Simulation summary

Within ωB97M-V//ωB97X-D3(BJ), the product complex of the gas-phase ligand exchange Nb((CH3)3CN)(N(CH3)2)3 + Al(CH3)3 → Nb((CH3)3CN)(N(CH3)2)2(CH3) + Al(N(CH3)2)(CH3)2 (singlet) (remark: not checked against measurements) is found to have an enthalpy minus the summed enthalpies of the isolated reactants, all at 298 K of -163.7 kJ/mol. the product complex of the gas-phase ligand exchange MoH2Cp2 + BCl3 → MoHCp2Cl + BHCl2 (singlet) was studied in ωB97M-V//ωB97X-D3(BJ) (remark: not checked against measurements), where its enthalpy minus the summed enthalpies of the isolated reactants, all at 298 K equals -49.1 kJ/mol. Within PBE0-D3(BJ)//ωB97X-D3(BJ), the gas-phase encounter complex of SiCl$_{3}$(CH$_{2}$CH$_{2}$CH$_{3}$) and Si(OCH$_{3}$)(OSiH$_{3}$)$_{3}$ leading to SiCl$_{2}$(OCH$_{3}$)(CH$_{2}$CH$_{2}$CH$_{3}$) and SiCl(OSiH$_{3}$)$_{3}$ (singlet; second reactant: a molecular model of a methoxy group; surface modeled: silica) (remark: not checked against measurements) is found to have an enthalpy minus the summed enthalpies of the isolated reactants, all at 298 K of -26.7 kJ/mol. the post-reactive complex for Si(CH$_{3}$)$_{3}$(OCH$_{3}$) + HOSiH$_{2}$OSiH$_{2}$OH → Si(CH$_{3}$)$_{3}$(OSiH$_{2}$OSiH$_{2}$OH) + CH$_{3}$OH (gas phase) (singlet; path: proton relay through the neighboring OH; second reactant: a molecular model of a pair of neighbouring silanols; surface modeled: silica) was studied in PBE0-D3(BJ)//ωB97X-D3(BJ) (remark: not checked against measurements), where its enthalpy minus the summed enthalpies of the isolated reactants, all at 298 K equals -68.4 kJ/mol. Within PW6B95-D3(BJ)//ωB97X-D3(BJ), an intermediate of the gas-phase abstraction MoO2I2 + CH3 → MoO2I + CH3I (doublet, with both the old and the new bonds) (remark: not checked against measurements) is found to have an enthalpy minus the summed enthalpies of the isolated reactants, all at 298 K of -43.2 kJ/mol. the initial complex of Nb(CH3)3Cl2 with AlCl3 on the gas-phase ligand-exchange pathway to Nb(CH3)2Cl3 + Al(CH3)Cl2 (singlet) was studied in PW6B95-D3(BJ)//ωB97X-D3(BJ) (remark: not checked against measurements), where its enthalpy minus the summed enthalpies of the isolated reactants, all at 298 K equals -77.8 kJ/mol. the pre-reaction complex of the gas-phase ligand exchange MoO$_{2}$I$_{2}$ + Al(CH$_{3}$)$_{2}$Cl → MoO$_{2}$ClI + Al(CH$_{3}$)$_{2}$I (singlet) was studied in ωB97M-V//ωB97X-D3(BJ) (remark: not checked against measurements), where its enthalpy minus the summed enthalpies of the isolated reactants, all at 298 K equals -74.9 kJ/mol. the reactant complex of the gas-phase ligand exchange Si(CH3)3(N(CH3)2) + SiH2Cl2 → SiCl(CH3)2(N(CH3)2) + SiH2ClCH3 (singlet) was studied in ωB97M-V//ωB97X-D3(BJ) (remark: not checked against measurements), where its enthalpy minus the summed enthalpies of the isolated reactants, all at 298 K equals -23.2 kJ/mol. the reactant complex of the gas-phase reaction Si(CH3)3(NHSi(CH3)3) + cyclo[OSiH2OSiH2] → Si(CH3)3(NHSiH2OSiH2OSi(CH3)3) (singlet; second reactant: a molecular model of a siloxane ring of two Si; surface modeled: silica) was studied in r2SCAN-D4//ωB97X-D3(BJ) (remark: not checked against measurements), where its enthalpy minus the summed enthalpies of the isolated reactants, all at 298 K equals -21.1 kJ/mol. the product complex of the gas-phase ligand exchange Rh(CH2CHCH2)(CO)2 + SiH2Cl2 → RhCl(CO)2 + SiH2ClCH2CHCH2 (singlet) was studied in ωB97M-V//ωB97X-D3(BJ) (remark: not checked against measurements), where its enthalpy minus the summed enthalpies of the isolated reactants, all at 298 K equals -7.9 kJ/mol. an intermediate of the gas-phase ligand exchange Rh(acac)(cod) + Al(CH3)3 → Rh(CH3)(cod) + Al(acac)(CH3)2 (singlet, with both the old and the new bonds; acac: acetylacetonate, cod: 1,5-cyclooctadiene) was studied in PW6B95-D3(BJ)//ωB97X-D3(BJ) (remark: not checked against measurements), where its enthalpy minus the summed enthalpies of the isolated reactants, all at 298 K equals -88.3 kJ/mol. Within ωB97M-V//ωB97X-D3(BJ), the product complex of the gas-phase silylation Rh(hfac)(CO)2 + SiH4 → Rh(SiH3)(CO)2 + Hhfac (singlet; Hhfac: hexafluoroacetylacetone (enol), hfac: hexafluoroacetylacetonate) (remark: not checked against measurements) is found to have an enthalpy minus the summed enthalpies of the isolated reactants, all at 298 K of 36.2 kJ/mol.